Computed values

Crystal  Space group  Theory  Computed least direct gap [eV]  Computed band gap with spin-orbit coupling [eV]
Al1 Se1  C2/m, no. 12  HSE06  2.43  2.30
Cu1 O8 Rb1 S2  P-1, no. 2  HSE06  2.20  2.16